DFT results

| Crystal | Space group | Functional | Result |
|---|---|---|---|
| MgTa4Ru5 | P4/mmm | r2SCAN | DOS at EF with SOC 0.60 per eV per atom; cohesive energy with SOC 6.65 eV/atom |
| Au5 Cu2 Zn2 | C2/m | r2SCAN | DOS at EF with SOC 0.28 per eV per atom |
| Mn2Pd5Pt2 | P-1 | r2SCAN | DOS at EF with SOC 0.82 per eV per atom |
| Bi5 Sc6 Te1 | C2/m | r2SCAN+rVV10 | DOS at EF with SOC 0.29 per eV per atom |